Formula, Symmetry, Theory, Formation energy [eV per atom]
K2NiTe2, Immm, DFT (PBE), -0.7
tetragonal thallium gallium aluminum selenide (Tl2GaAlSe4), "P-4m2, no. 115", r2SCAN+rVV10, -0.7
LiTiVO4, Imma, r2SCAN+U, -2.8
monoclinic BaS2O7, "Cc, no. 9", HSE06 hybrid DFT, -1.8
orthorhombic V3SiB4, "Pmmm, no. 47", DFT (PBE), -0.7
orthorhombic EuYBrF4, "Pmma, no. 51", r2SCAN meta-GGA, -3.9
Li2SrCaF6, P21/m, r2SCAN meta-GGA, -3.8
monoclinic potassium cobalt iodide (K2CoI4), "P2_1, no. 4", r2SCAN+U+rVV10, -1.1
tetragonal cesium calcium manganese fluoride (Cs2CaMnF6), "P4/mmm, no. 123", r2SCAN+U, -3.4
monoclinic AuTeCl, "P2_1/m, no. 11", r2SCAN+D4, -0.3
tetragonal rhodium copper silicide (Rh2CuSi), "P4/mmm, no. 123", r2SCAN meta-GGA, -0.5
rhombohedral H3POF6, "R3, no. 146", DFT (PBE), -2.0